Computed values

[PBEsol] VNbCN in P3m1, (11-20) surface plane, 7.2 Å slab: mean distance to the nearest neighbour = 2.009 Å, distance between the film's outermost nuclei = 5.765 Å, shortest distance between two atoms = 1.874 Å